Task: estimate the GGA-PBEsol result for trigonal Cd1 Hg1 O1 Se1 (space group P3m1).
Answer: mass density 7.696 g/cm³, average nearest-neighbor distance ⟨dNN⟩ 2.341 Å, lattice parameter along the a axis 3.901 Å, lattice parameter c 6.680 Å and mean distance d_avg of the 3 nearest atoms from the Cd site 2.303 Å

Task: estimate the GGA-PBEsol result for monoclinic Ge4 Ir2 Ni1 Pd1 (space group Pm).
Answer: mass density 11.62 g/cm³, average nearest-neighbor distance ⟨dNN⟩ 2.427 Å, lattice parameter along the a axis 5.490 Å, unit cell dimension b 3.585 Å, lattice parameter c 6.099 Å and β (conventional cell) 90.30 deg

When S (Fddd) is measured, the density is 2.06 g/cm³ (293 K).
Q: What does GGA-PBEsol give for S (space group P3121)?
A: The mass density is 2.150 g/cm³, the average nearest-neighbor distance ⟨dNN⟩ is 2.074 Å, the lattice parameter c is 4.397 Å and the mean distance d_avg of the 2 nearest atoms from the S site is 2.074 Å.

Q: What does GGA-PBE give for trigonal C8 Ge1 Si7 (space group P3m1)?
A: The mass density is 3.543 g/cm³, the average nearest-neighbor distance ⟨dNN⟩ is 1.902 Å, the lattice parameter along the a axis is 3.113 Å, the lattice parameter c is 20.40 Å and the mean distance d_avg of the 4 nearest atoms from the Ge site is 1.951 Å.

Task: estimate the r2SCAN+D3(BJ) result for monoclinic S5 Se3 Sn4 (space group Pm) (Pm ordering, 33% unlike pairs).
Answer: mass density 4.979 g/cm³, average nearest-neighbor distance ⟨dNN⟩ 2.609 Å, lattice parameter along the a axis 6.443 Å, unit cell dimension b 3.723 Å, lattice parameter c 12.12 Å and β (conventional cell) 90.02 deg

Task: estimate the GGA-PBEsol result for NbFeN2 (space group P-4m2) (remark: doubtful).
Answer: mass density 6.644 g/cm³, average nearest-neighbor distance ⟨dNN⟩ 1.894 Å, lattice parameter along the a axis 3.227 Å, lattice parameter c 4.244 Å and mean distance d_avg of the 4 nearest atoms from the Nb site 2.016 Å

When Pd (cubic, Fm-3m) is measured, the density is 12 g/cm³ (293 K).
Q: What does GGA-PBE give for hcp palladium (space group P63/mmc)?
A: The mass density is 11.46 g/cm³, the average nearest-neighbor distance ⟨dNN⟩ is 2.769 Å, the lattice parameter along the a axis is 2.769 Å, the lattice parameter c is 4.644 Å and the mean distance d_avg of the 12 nearest atoms from the Pd site is 2.794 Å.

Task: estimate the GGA-PBEsol result for cubic Cd1 Co3 N1 (space group Pm-3m) ((111)-layered antiferromagnetic order).
Answer: mass density 9.387 g/cm³ and average nearest-neighbor distance ⟨dNN⟩ 2.041 Å